Computed values

HSE06+D3(BJ) predicts that C₂₆H₂₆S₂ [P-1, triclinic] (remark: doubtful: the cell isn't fully relaxed) has a mean electron mass of 3.23 electron masses. HSE06 predicts that BaSF [C2/m] has a mean electron mass of 1.60 electron masses. LDA gives InAl₅P₆ [C222, orthorhombic] (ε_biax = -2.25% in the (001) plane, all other strains zero) a mean electron mass of 0.33 electron masses. rev-vdW-DF2 predicts that C₆H₂Br₂N₂O [P2₁2₁2₁, orthorhombic] has a mean electron mass of 4.70 electron masses. PBEsol gives ordered ZnS₀.₅Se₀.₅ [Cm, monoclinic] a mean electron mass of 0.13 electron masses. PBEsol+D3(BJ) predicts that Cu₂CdSiTe₄ [Ama2, orthorhombic] (sheared by +2.25% between the [100] and [010] axes) has a mean electron mass of 0.08 electron masses. PBEsol gives CuPN2 [I-42d] (+1.6% biaxial strain in the (100) plane, other dimensions held) a mean electron mass of 0.41 electron masses. PBEsol gives Na2PbHfSe4 [P2/m] (remark: doubtful) a mean electron mass of 0.48 electron masses. r2SCAN predicts that ordered Al₀.₅Ga₁.₅O₃ [R3, rhombohedral] (+3% (0001) biaxial strain) has a mean electron mass of 0.27 electron masses. r2SCAN predicts that vacancy-ordered double perovskite Cs2SnCl6 [Fm-3m] has a mean electron mass of 0.61 electron masses. WC predicts that LaSH [P-6m2, hexagonal] (pressurized to 12 GPa) has a mean electron mass of 0.35 electron masses. rev-vdW-DF2 predicts that C₃S₂ [Cmce, orthorhombic] has a mean electron mass of 1.32 electron masses. r2SCAN+D3(BJ) gives C₄MnNSe₅ [C2/c, monoclinic] a mean electron mass of 2.85 electron masses. rVV10 predicts that C₁₄H₁₂O₈S₄ [P-1, triclinic] (+0.5% axial strain in the [001] direction) (remark: doubtful: the cell isn't fully relaxed) has a mean electron mass of 3.16 electron masses. LAK gives MgBeSi₂As₄ [I-4, tetragonal] (-1% (001) biaxial strain) (remark: doubtful) a mean electron mass of 0.37 electron masses. r2SCAN+rVV10 predicts that C₁₈H₁₅BrF₃NO [P1, triclinic] has a mean electron mass of 2.07 electron masses. PBEsol gives Ag₂HfTeO₆ [R3, rhombohedral] a mean electron mass of 0.30 electron masses. TPSS predicts that BePb₃Te₃S [R3m, rhombohedral] has a mean electron mass of 0.99 electron masses. PBEsol predicts that Zr₃Pd₄As₄ [I-42m, tetragonal] has a mean electron mass of 0.40 electron masses. r2SCAN predicts that AuCuO [Cmcm, orthorhombic] (remark: doubtful: the gap is so narrow that the bands may be inverted) has a mean electron mass of 0.67 electron masses. HSE06 gives ordered RhI₂.₅Br₀.₅ [Cm, monoclinic] a mean electron mass of 0.81 electron masses. LDA predicts that C₆H₄IN₃ [Fdd2, orthorhombic] (remark: doubtful) has a mean electron mass of 1.35 electron masses. PBEsol gives CsIF₆ [R-3m, rhombohedral] a mean electron mass of 2.36 electron masses. rev-vdW-DF2 gives SrGaSiH [P3m1, trigonal] (-1.2% (10-10) biaxial strain) a mean electron mass of 0.28 electron masses.